First-principles data

| Crystal | System | Theory | Remark | ⁷¹Ga NMR quadrupolar coupling parameter C_Q [MHz] | Asymmetry parameter of the nuclear quadrupole interaction |
|---|---|---|---|---|---|
| amorphous oxide of Ga and Zn in the atomic ratio 5:1 | Ga atom (neighbours O at 1.75, 1.81, 1.96 and 2.07 Å; nearest metal Ga at 3.02 Å; 2.22 Å from the defect) at an O vacancy (charge +2; the missing O was bonded to 2 Ga and 2 Zn; nearest metals Ga at 2.2 Å, Ga at 2.4 Å, Zn at 2.5 Å, Zn at 2.8 Å and Ga at 3.4 Å) | r2SCAN | such values missed their lab check; a learned potential made the glass | -43.1 | 0.78 |